## Ni$_{2}$CrCl$_{6}$ (C2/m)
r2SCAN+U+rVV10 results
magnetic moment per atom: 0.0 Bohr magnetons per atom